DFT results

optB86b-vdW on r2SCAN geometries predicts that Rh impurity in WSi2 (I4/mmm) (chemical potentials bounded by the elemental phases or spontaneous vacancy formation, competing compounds not considered) (remark: the same calculation in r2SCAN missed its lab check; may not be converged with the cell's size; this route is in doubt) has a W-rich equilibrium activation enthalpy of diffusion via V_W, with its most stable site as the zero of energy of 9.05 eV, an equilibrium activation energy Q for diffusion via Si vacancies in the W-rich limit, measured from its lowest-energy site of 2.71 eV, an equilibrium activation energy Q for diffusion via W vacancies in the Si-rich limit, measured from its lowest-energy site of 8.13 eV and a Si-rich equilibrium activation enthalpy of diffusion via V_Si, with its most stable site as the zero of energy of 4.55 eV.